Calculated properties

At the r2SCAN on HSE06 geometries level, P on Si's site next to a vacancy of C in 4H-SiC (space group P63mc) (4H polytype, charge +2, spin 1/2, on the quasi-cubic site of C and the quasi-cubic site of Si, about C3v symmetry, nucleus: C with 4 Si at 1.85 to 1.90 Å, 4.87 Å from the atom with the most spin, mean of 3 alike) shows a Voronoi spin population of the atom of 0.028 electrons.
According to PBEsol on HSE06 geometries, In on Hf's site next to a vacancy of O in monoclinic HfO2 (space group P21/c) (charge +2, spin 1/2, on the O site with 3 Hf at a mean 2.08 Å, about C1 symmetry, nucleus: Hf with 7 O at 2.06 to 2.24 Å, 3.38 Å from the atom with the most spin) has a Voronoi spin population of the atom of -0.003 electrons.
According to r2SCAN on HSE06 geometries, a N substitutional on O in hafnon (hafnium silicate) (charge +3, spin 1, about C1 symmetry, nucleus: Si with 4 O at 1.58 to 1.77 Å, 2.4 Å from the atom with the most spin) (remark: this charge is never the stable one; a lower, rearranged state exists) has a Voronoi spin population of the atom of 0.019 electrons.
At the HSE level, a N substitutional on O adjacent to an interstitial F atom in quartz (silica) (space group #154) (charge -1, spin 1/2, about C1 symmetry, nucleus: Si with 3 O at 1.62 to 1.63 Å and 1 N at 1.69 Å, 1.69 Å from the atom with the most spin) shows a Voronoi spin population of the atom of 0.025 electrons, a s contribution to the site's PAW-sphere spin magnetisation of -0.003 electrons and a d contribution to the site's PAW-sphere spin magnetisation of 0.012 electrons.
According to HSE, S on Si's site next to interstitial C in diamond cubic Si (space group Fd-3m) (charge +1, spin 1/2, about Cs symmetry, nucleus: Si with 4 Si at 2.35 to 2.36 Å, 3.37 Å from the atom with the most spin, mean of 2 alike) has a Voronoi spin population of the atom of 0.035 electrons, a s contribution to the site's PAW-sphere spin magnetisation of 0.003 electrons, a l = 1 component of the spin population in the atom's PAW sphere of 0.015 electrons and a d contribution to the site's PAW-sphere spin magnetisation of 0.001 electrons.
According to r2SCAN on HSE06 geometries, a substitutional B dopant adjacent to a lattice vacancy in cubic diamond (carbon) (charge 0, spin 1/2, about Cs symmetry, nucleus: C with 3 C at 1.50 to 1.51 Å, 2.67 Å from the atom with the most spin) (remark: may be spin-contaminated) has a Voronoi spin population of the atom of -0.203 electrons.
According to HSE, Co on Zn's site in wurtzite ZnO (space group P63mc) (charge 0, spin 3/2, about C3v symmetry, nucleus: Co with 4 O at 1.97 to 1.99 Å, part of the defect and with the most spin) has a Voronoi spin population of the atom of 2.730 electrons, a s contribution to the site's PAW-sphere spin magnetisation of 0.009 electrons, a l = 1 component of the spin population in the atom's PAW sphere of 0.047 electrons and a d contribution to the site's PAW-sphere spin magnetisation of 2.628 electrons.
According to HSE, a vacancy of O next to a vacancy of O in monoclinic ZrO2 (space group P21/c) (charge +1, spin 1/2, on the O site with 4 Zr at a mean 2.21 Å and the O site with 3 Zr at a mean 2.09 Å, about C1 symmetry, nucleus: Zr with 6 O at 2.03 to 2.26 Å, with the most spin) has a Voronoi spin population of the atom of 0.260 electrons, a s contribution to the site's PAW-sphere spin magnetisation of 0.021 electrons, a l = 1 component of the spin population in the atom's PAW sphere of 0.007 electrons, a d contribution to the site's PAW-sphere spin magnetisation of 0.090 electrons and a f-projected spin magnetization within the atom's PAW sphere of 0.001 electrons.
At the HSE level, a missing Si atom in sinoite (disilicon dinitride oxide) (charge -3, spin 1/2, about C1 symmetry, nucleus: Si with 1 O at 1.63 Å and 3 N at 1.65 to 1.74 Å, 1.65 Å from the atom with the most spin) shows a Voronoi spin population of the atom of 0.006 electrons, a s contribution to the site's PAW-sphere spin magnetisation of -0.003 electrons, a l = 1 component of the spin population in the atom's PAW sphere of -0.005 electrons and a d contribution to the site's PAW-sphere spin magnetisation of 0.010 electrons.
According to DD-PBE0 on HSE06 geometries, the In self-interstitial in zincblende indium phosphide (space group #216) (charge +2, spin 1/2, about Td symmetry, nucleus: P with 5 In at 2.62 to 2.69 Å, 2.62 Å from the atom with the most spin, mean of 4 alike) has a Voronoi spin population of the atom of 0.054 electrons.
According to PBEsol on HSE06 geometries, the As self-interstitial in zincblende gallium arsenide (space group #216) (charge 0, spin 1/2, about Cs symmetry, nucleus: Ga with 5 As at 2.44 to 2.72 Å, 2.72 Å from the atom with the most spin, mean of 2 alike) has a Voronoi spin population of the atom of 0.022 electrons.
According to r2SCAN on HSE06 geometries, a C substitutional on N in h-boron nitride (at the measured lattice, charge 0, spin 1/2, about D3h symmetry, nucleus: C with 3 B at 1.51 Å, part of the defect and with the most spin) has a Voronoi spin population of the atom of 0.599 electrons.